Fe₃Ge₂O₈ [P2₁/c, #14]
functional: r2SCAN+U
occupation n_3d per Fe atom: 5.8
mean energy of the filled iron 3d states measured from the valence band edge: -5.71 eV
occupation n_4s per Ge atom: 0.5
mean energy of the filled germanium 4s states measured from the valence band edge: -9.13 eV
occupation n_4p per Ge atom: 1.0
mean energy of the filled germanium 4p states measured from the valence band edge: -5.98 eV

LaNiRhSnP [P4/nmm, #129]
functional: r²SCAN
occupation n_3p per P atom: 3.8
centre of gravity of the occupied P 3p states with respect to the Fermi energy: -4.15 eV

MgRhAl5 [P4/mmm]
functional: r²SCAN
occupation n_4d per Rh atom: 8.6
centre of gravity of the occupied Rh 4d states with respect to the Fermi energy: -3.64 eV
occupation n_3p per Al atom: 2.3
centre of gravity of the occupied Al 3p states with respect to the Fermi energy: -3.87 eV

DyAuSn [P6₃mc, #186]
functional: r²SCAN
occupation n_5p per Sn atom: 3.2
centre of gravity of the occupied Sn 5p states with respect to the Fermi energy: -3.30 eV